First-principles data

When Cu$_{2}$TcI$_{6}$ in R$\bar{3}$ is calculated with r2SCAN+rVV10, the sizes of spin moments (with spin-orbit coupling, Tc) is 2.17 μB.

When PbNp(PO4)2 in R-3 is calculated with r2SCAN+U, the sizes of spin moments (with spin-orbit coupling, Np) is 2.52 μB and the net spin moment (with spin-orbit coupling) is 2.88 μB per formula unit.

When Tl2CuPdCl6 in I4/mmm is calculated with DFT-r2SCAN, the sizes of spin moments (with spin-orbit coupling, Pd) is 0.40 μB and the net spin moment (with spin-orbit coupling) is 0.54 μB per formula unit.

When MnTaS$_{4}$ in P2/m is calculated with r2SCAN+rVV10, the sizes of spin moments (with spin-orbit coupling, Mn) is 3.53 μB and the net spin moment (with spin-orbit coupling) is 3.84 μB per formula unit.

When YBi2RuO8 in Cmmm is calculated with DFT-r2SCAN, the sizes of spin moments (with spin-orbit coupling, Ru) is 1.39 μB.

When LiSrEuPoO$_{6}$ in Pc is calculated with DFT-r2SCAN, the sizes of spin moments (with spin-orbit coupling, Eu) is 5.94 μB and the net spin moment (with spin-orbit coupling) is 5.97 μB per formula unit.

We ran DFT-r2SCAN on Cs$_{2}$PaUO$_{6}$ in Fm$\bar{3}$m and found that its sizes of spin moments (with spin-orbit coupling, U) is 0.86 μB and its net spin moment (with spin-orbit coupling) is 0.94 μB per formula unit.

When Ta$_{2}$MnB$_{2}$ in P4/mbm is calculated with DFT-r2SCAN, the sizes of spin moments (with spin-orbit coupling, Mn) is 1.31 μB.